Relaxed structures from a DFT study of S on Ni's site in Ni (Fm-3m)

They can include metastable forms and reference structures, such as a clean host or a free molecule. Learned potentials proposed many of the starting structures, and made any amorphous part.

A periodic cell (Ni107S, net moment 69.3 μB), relaxed in RPBE:
108
Lattice="0 -10.6589 0 -10.6589 0 0 0 0 -10.6589" pbc="T T T"
Ni -7.098 -8.892 -8.882
Ni -3.561 -8.892 -8.882
S 0 -8.548 -8.882
Ni -8.864 -7.086 -8.882
Ni -5.329 -7.106 -8.882
Ni -1.795 -7.086 -8.882
Ni -7.097 -5.32 -8.882
Ni -3.562 -5.32 -8.882
Ni 0 -5.292 -8.882
Ni -8.877 -3.55 -8.882
Ni -1.782 -3.55 -8.882
Ni -5.329 -3.545 -8.882
Ni -7.096 -1.784 -8.882
Ni -3.563 -1.784 -8.882
Ni 0 -1.779 -8.882
Ni -8.871 -0.026 -8.882
Ni -5.329 -0.004 -8.882
Ni -1.788 -0.026 -8.882
Ni -8.882 -8.898 -7.106
Ni -5.329 -8.884 -7.104
Ni -1.777 -8.898 -7.106
Ni -7.105 -7.105 -7.105
Ni -3.554 -7.105 -7.105
Ni 0 -7.086 -7.087
Ni -8.875 -5.32 -7.099
Ni -5.329 -5.331 -7.104
Ni -1.784 -5.32 -7.099
Ni -7.103 -3.553 -7.101
Ni -3.556 -3.553 -7.101
Ni 0 -3.55 -7.1
Ni -8.88 -1.779 -7.103
Ni -5.329 -1.776 -7.1
Ni -1.779 -1.779 -7.103
Ni -7.106 -0.001 -7.104
Ni -3.553 -0.001 -7.104
Ni 0 -0.026 -7.094
Ni -7.103 -8.883 -5.326
Ni -3.556 -8.883 -5.326
Ni 0 -8.892 -5.321
Ni -8.882 -7.105 -5.329
Ni -5.329 -7.106 -5.33
Ni -1.777 -7.105 -5.329
Ni -7.103 -5.33 -5.327
Ni -3.556 -5.33 -5.327
Ni 0 -5.32 -5.321
Ni -8.878 -3.553 -5.326
Ni -5.329 -3.554 -5.328
Ni -1.781 -3.553 -5.326
Ni -7.104 -1.777 -5.328
Ni -3.555 -1.777 -5.328
Ni 0 -1.784 -5.319
Ni -8.88 -0.001 -5.329
Ni -5.329 -0.002 -5.329
Ni -1.779 -0.001 -5.329
Ni -8.88 -8.884 -3.553
Ni -5.329 -8.883 -3.553
Ni -1.779 -8.884 -3.553
Ni -7.107 -7.106 -3.553
Ni -3.552 -7.106 -3.553
Ni 0 -7.106 -3.553
Ni -8.881 -5.331 -3.553
Ni -5.329 -5.331 -3.553
Ni -1.778 -5.331 -3.553
Ni -7.104 -3.554 -3.553
Ni -3.555 -3.554 -3.553
Ni 0 -3.545 -3.553
Ni -8.876 -1.776 -3.553
Ni -5.329 -1.776 -3.553
Ni -1.783 -1.776 -3.553
Ni -7.105 -0.002 -3.553
Ni -3.554 -0.002 -3.553
Ni 0 -0.004 -3.553
Ni -7.103 -8.883 -1.78
Ni -3.556 -8.883 -1.78
Ni 0 -8.892 -1.785
Ni -8.882 -7.105 -1.777
Ni -5.329 -7.106 -1.776
Ni -1.777 -7.105 -1.777
Ni -7.103 -5.33 -1.779
Ni -3.556 -5.33 -1.779
Ni 0 -5.32 -1.785
Ni -8.878 -3.553 -1.779
Ni -5.329 -3.554 -1.778
Ni -1.781 -3.553 -1.779
Ni -7.104 -1.777 -1.778
Ni -3.555 -1.777 -1.778
Ni 0 -1.784 -1.787
Ni -8.88 -0.001 -1.777
Ni -5.329 -0.002 -1.777
Ni -1.779 -0.001 -1.777
Ni -8.882 -8.898 0
Ni -5.329 -8.884 -0.002
Ni -1.777 -8.898 0
Ni -7.105 -7.105 -0.001
Ni -3.554 -7.105 -0.001
Ni 0 -7.086 -0.019
Ni -8.875 -5.32 -0.007
Ni -5.329 -5.331 -0.002
Ni -1.784 -5.32 -0.007
Ni -7.103 -3.553 -0.005
Ni -3.556 -3.553 -0.005
Ni 0 -3.55 -0.006
Ni -8.88 -1.779 -0.003
Ni -5.329 -1.776 -0.006
Ni -1.779 -1.779 -0.003
Ni -7.106 -0.001 -0.002
Ni -3.553 -0.001 -0.002
Ni 0 -0.026 -0.012

A periodic cell (Ni107S, net moment 65.6 μB), relaxed in PBEsol:
108
Lattice="0 -10.388 0 -10.388 0 0 0 0 -10.388" pbc="T T T"
Ni -6.915 -8.659 -8.657
Ni -3.474 -8.659 -8.657
S 0 -8.501 -8.657
Ni -8.65 -6.918 -8.657
Ni -5.194 -6.922 -8.657
Ni -1.738 -6.918 -8.657
Ni -6.921 -5.187 -8.657
Ni -3.467 -5.187 -8.657
Ni 0 -5.171 -8.657
Ni -8.652 -3.46 -8.657
Ni -5.194 -3.457 -8.657
Ni -1.736 -3.46 -8.657
Ni -6.92 -1.734 -8.657
Ni -3.468 -1.734 -8.657
Ni 0 -1.737 -8.657
Ni -8.653 -0.008 -8.657
Ni -5.194 -0.003 -8.657
Ni -1.735 -0.008 -8.657
Ni -8.657 -8.662 -6.926
Ni -5.194 -8.656 -6.922
Ni -1.731 -8.662 -6.926
Ni -6.925 -6.923 -6.924
Ni -3.463 -6.923 -6.924
Ni 0 -6.918 -6.919
Ni -8.653 -5.189 -6.922
Ni -5.194 -5.193 -6.924
Ni -1.735 -5.189 -6.922
Ni -6.924 -3.461 -6.922
Ni -3.464 -3.461 -6.922
Ni 0 -3.46 -6.921
Ni -8.655 -1.73 -6.924
Ni -5.194 -1.73 -6.921
Ni -1.733 -1.73 -6.924
Ni -6.925 0 -6.924
Ni -3.463 0 -6.924
Ni 0 -0.008 -6.922
Ni -6.922 -8.655 -5.191
Ni -3.466 -8.655 -5.191
Ni 0 -8.659 -5.183
Ni -8.656 -6.923 -5.194
Ni -5.194 -6.922 -5.194
Ni -1.732 -6.923 -5.194
Ni -6.924 -5.192 -5.193
Ni -3.464 -5.192 -5.193
Ni 0 -5.187 -5.189
Ni -8.654 -3.461 -5.193
Ni -5.194 -3.462 -5.193
Ni -1.734 -3.461 -5.193
Ni -6.924 -1.731 -5.193
Ni -3.464 -1.731 -5.193
Ni 0 -1.734 -5.189
Ni -8.655 0 -5.194
Ni -5.194 -0.001 -5.194
Ni -1.733 0 -5.194
Ni -8.654 -8.656 -3.463
Ni -5.194 -8.655 -3.463
Ni -1.734 -8.656 -3.463
Ni -6.926 -6.922 -3.463
Ni -3.462 -6.922 -3.463
Ni 0 -6.922 -3.463
Ni -8.655 -5.193 -3.463
Ni -5.194 -5.193 -3.463
Ni -1.733 -5.193 -3.463
Ni -6.924 -3.462 -3.463
Ni -3.464 -3.462 -3.463
Ni 0 -3.457 -3.463
Ni -8.653 -1.73 -3.463
Ni -5.194 -1.73 -3.463
Ni -1.735 -1.73 -3.463
Ni -6.925 -0.001 -3.463
Ni -3.463 -0.001 -3.463
Ni 0 -0.003 -3.463
Ni -6.922 -8.655 -1.734
Ni -3.466 -8.655 -1.734
Ni 0 -8.659 -1.742
Ni -8.656 -6.923 -1.732
Ni -5.194 -6.922 -1.731
Ni -1.732 -6.923 -1.732
Ni -6.924 -5.192 -1.733
Ni -3.464 -5.192 -1.733
Ni 0 -5.187 -1.736
Ni -8.654 -3.461 -1.732
Ni -5.194 -3.462 -1.732
Ni -1.734 -3.461 -1.732
Ni -6.924 -1.731 -1.732
Ni -3.464 -1.731 -1.732
Ni 0 -1.734 -1.737
Ni -8.655 0 -1.732
Ni -5.194 -0.001 -1.732
Ni -1.733 0 -1.732
Ni -8.657 -8.662 0
Ni -5.194 -8.656 -0.003
Ni -1.731 -8.662 0
Ni -6.925 -6.923 -0.001
Ni -3.463 -6.923 -0.001
Ni 0 -6.918 -0.006
Ni -8.653 -5.189 -0.003
Ni -5.194 -5.193 -0.002
Ni -1.735 -5.189 -0.003
Ni -6.924 -3.461 -0.003
Ni -3.464 -3.461 -0.003
Ni 0 -3.46 -0.004
Ni -8.655 -1.73 -0.001
Ni -5.194 -1.73 -0.004
Ni -1.733 -1.73 -0.001
Ni -6.925 0 -0.002
Ni -3.463 0 -0.002
Ni 0 -0.008 -0.004
